Formula  Space group  System  Functional  Remark  Result
AgNa2Br3  Immm  -  DFT-PBEsol  -  elastic Debye temperature 184.4 K
Ga4Pt3La  P4/mmm  -  DFT-PBEsol  -  volume 18.6 Å³/atom
GaLaTe2  Pmc2_1  -  DFT-r2SCAN  -  hole mass (harmonic mean over directions) 0.394 m_e; highest zone-centre vibration of the computed cell 184.0 cm⁻¹
CdNi6Ta  P4/mmm  -  r2SCAN+rVV10  -  volume 12.1 Å³/atom
vacancy-ordered double perovskite RuCs2Br6  -  -  HSE12s  -  largest spin moment on one atom 1.759 μB
copper zinc silicon sulfide  Pc  -  DFT-PBEsol  -  static dielectric constant 9.6
Co2CaSiP  I4mm  -  DFT-PBEsol  -  bulk modulus 131 GPa
CdZn2LaMg  I-4m2  -  PET-OMat-S (machine-learned potential)  -  lowest optical phonon at the zone centre (negative if imaginary) 82.97 cm⁻¹
LiLaSrSSe2  Cmcm  -  DFT-PBEsol  -  lowest optical phonon at the zone centre (negative if imaginary) 49.58 cm⁻¹; mean electronic relative permittivity 6.345; long-wavelength refractive index (mean over directions) 2.519
ZnRuTi2  P4/mmm  -1% uniaxial strain along [001]  MS1  -  volume 14.8 Å³/atom
AuAgBa2O4  C2/m  -  CAM-B3LYP  -  lowest optical phonon at the zone centre (negative if imaginary) 49.57 cm⁻¹
VFe3  Pm-3m  -0.5% uniaxial strain along [111]  DFT (LDA)  doubtful  magnetic moment 1.00 μB/atom